{"formula": "NiAs-type PtSn", "sg": "P6_3/mmc, No. 194", "xc": "HISS", "lowest optical-branch frequency at the BZ center (negative for an imaginary mode) [cm⁻¹]": 82.13}
{"formula": "ordered ScP0.25As0.75", "sg": "Cmmm, No. 65", "case": "-1.5% uniaxial strain along [010]", "xc": "r2SCAN+SOC", "mean density of states in a window of roughly ±0.2 eV centred on EF [states/eV per atom]": 0.107, "elastic strain energy [meV per atom]": 3.016, "longitudinal stress in uniaxial tension (+) or compression (−) [GPa]": -3.252}
{"formula": "TaPt2Cu", "sg": "Pmmm", "xc": "PET-OMat-S (machine-learned potential)", "formation energy from the elements [eV/atom]": -0.51}
{"formula": "vacancy-ordered double perovskite rubidium chloroplatinate", "xc": "GGA-PBEsol", "remark": "without LO-TO splitting", "highest Γ-point phonon frequency [cm⁻¹]": 340}
{"formula": "InSiTe3", "sg": "R-3, No. 148", "xc": "LDA", "formation energy from the elements [eV/atom]": -0.21}
{"formula": "ordered Ca2SiSe3.5S0.5", "sg": "Pm, No. 6", "xc": "r²SCAN", "D_calc [g/cc]": 3.711, "mean distance to the closest neighbouring atom [Å]": 2.415, "unit-cell parameter a [Å]": 6.200, "cell length b [Å]": 9.915, "cell length c [Å]": 6.237, "conventional unit-cell parameter β [°]": 110.7}
{"formula": "Ru2CuAl3", "sg": "Cmmm, No. 65", "xc": "GGA-PBEsol", "ΘD (elastic) [K]": 525.3}
{"formula": "AgPbSeI", "sg": "R3m, No. 160", "xc": "PET-MAD-S 1.6 (machine-learned potential)", "formation energy from the elements [eV/atom]": -0.53}